Computed values

Compound; Symmetry; Case; Theory; Result
hexagonal perovskite RbMgH3; P63/mmc, hexagonal; conduction-band electrons; HSE06 with spin–orbit coupling; "highest power factor normalised by the relaxation time at 300 K 2.6 ×10¹⁰ W/(m K² s); highest power factor normalised by the relaxation time at 600 K 7.3 ×10¹⁰ W/(m K² s); highest power factor normalised by the relaxation time at 900 K 13 ×10¹⁰ W/(m K² s)"
LaFeAsO; P4/nmm; at 300 K; r²SCAN; "lattice component of thermal conductivity (κ_l) 12 W/m·K; κ_lat without phonon-isotope scattering 12 W/m·K; κ_ph with boundary scattering for 100 nm grains 7.1 W/m·K; lattice contribution to the thermal diffusivity 5.7 mm²/s; C_V/V 2.04 MJ/(m³ K); heat-capacity-weighted anharmonic phonon linewidth as a percentage of frequency 1.1"